Computed values

monoclinic HfO2 [P21/c], Ni on Hf's site, net spin 2 μB at charge -2 and 1 μB at charge -3 by DD-r2SCAN (remark: the host also self-traps holes; such values missed their lab check) -> vertical emission energy for recombination of a valence band hole with the defect in charge state -3 4.58 eV